Computed values

rev-vdW-DF2 gives an ordered monolayer of the carboxylic acid C13H10O2 (R-COOH → RCOO* + ½ H2, R = biphenyl-4-yl) on pristine Ta(110) (packing density 4.35 molecules/nm², 2 per supercell) (remark: a carboxylate has bent over, and binds through its carbon too) a number of adsorbate–surface bonds averaged over the molecules of 7 per molecule, an average length of the bonds between the molecule's oxygen and surface tantalum of 2.17 Å and an average length of the bonds between the molecule's carbon and surface tantalum of 2.48 Å.
rev-vdW-DF2 predicts that an ordered monolayer of C6H6O (R-OH → RO* + H*, R = phenyl, H* on a surface anion) on clean wz-ZnO(10-10) surface (packing density 2.39 molecules/nm², 2 per supercell) has a number of adsorbate–surface bonds averaged over the molecules of 2 per molecule, an average length of the bonds between the molecule's oxygen and surface zinc of 2.00 Å and an average length of the bonds between the molecule's carbon and surface zinc of 2.23 Å.
rev-vdW-DF2 gives an ordered monolayer of the thiol C6HF5S (R-SH → RS* + H*, R = pentafluorophenyl, H* on a surface anion) on bare rutile SnO2(110) (3.11 molecules per nm², 2 per cell) (remark: sensitive to the slab's thickness) a number of adsorbate–surface bonds averaged over the molecules of 1 per molecule and an average length of the bonds between the molecule's sulfur and surface tin of 2.57 Å.
rev-vdW-DF2 predicts that an ordered monolayer of the thiol C6H6S (R-SH → RS* + ½ H2, R = phenyl) on clean ZrN(100) (packing density 3.82 molecules/nm², 2 per supercell) has a number of adsorbate–surface bonds averaged over the molecules of 2 per molecule and an average length of the bonds between the molecule's sulfur and surface zirconium of 2.76 Å.
rev-vdW-DF2 predicts that an ordered monolayer of the silanetriol C6H3F5O3Si (O-H* + R-Si(OH)3 → O-Si(OH)2R* + H2O, R = pentafluorophenyl) on hydroxylated (0001) surface of α-Al$_2$O$_3$ with a bridging OH coverage of 15.3 per nm² (packing density 2.56 molecules/nm², 1 per supercell) (remark: the silanes aren't cross-linked) has a number of adsorbate–surface bonds averaged over the molecules of 1 per molecule and a d(Si_mol–O_surf) of 1.66 Å.
rev-vdW-DF2 predicts that an ordered monolayer of C6H6O (R-OH → RO* + ½ H2, R = phenyl) on bare Cu(100) (4.51 molecules per nm², 2 per cell) has a number of adsorbate–surface bonds averaged over the molecules of 2 per molecule and an average length of the bonds between the molecule's oxygen and surface copper of 2.01 Å.
rev-vdW-DF2 predicts that an ordered monolayer of the phosphonic acid C12H11O3P (R-PO(OH)2 → RPO3H* + ½ H2, R = biphenyl-4-yl) on pristine Rh(111) (packing density 4.6 molecules/nm², 2 per supercell) has a number of adsorbate–surface bonds averaged over the molecules of 2 per molecule and an average length of the bonds between the molecule's oxygen and surface rhodium of 2.13 Å.